formula, space group, case, theory, result
alpha-germanium telluride, #160, "neutral Te vacancy, 32-atom supercell", r²SCAN, average outward breathing displacement of the defect's nearest neighbours -0.254 Å; largest displacement of a host atom 0.805 Å
WZrSi2, -, "(010) film, about 10 Å thick (on the ordered crystal's own axes)", r²SCAN, work function φ 3.46 eV